When FeC6O2N6H8 (C2/m) is calculated with r2SCAN+rVV10, the nearest-neighbour bond length d(O–H) is 0.98 Å, the nearest-neighbour bond length d(C–H) is 1.09 Å, the nearest-neighbour bond length d(C–N) is 1.17 Å and the nearest-neighbour bond length d(Fe–O) is 2.08 Å.